Task: estimate the PBEsol result for Sn3Se2I2 [C2/m].
Answer: calculated energy band gap 0.42 eV

Q: What does r2SCAN give for In3NbTe2 [I4/mmm]?
A: The calculated energy band gap is 0.00 eV.